Computed values

Compound; Symmetry; Theory; Polycrystalline transverse sound velocity [km/s]; Debye characteristic temperature from elastic data [K]
Ni3RuSi8 (nickel ruthenium silicide); Pm-3m, no. 221; PET-OMat-S (machine-learned potential); 2.894; 405.7
Mg3CdSeTeS2; Pmm2, no. 25; PET-MAD-S 1.6 (machine-learned potential); 2.257; 252.5
B2TaNbO8; I-4m2, no. 119; MACE-MPA-0 (machine-learned potential); 4.595; 727.4
BaPbAlTaO6; F-43m; revPBE; 3.211; 453.5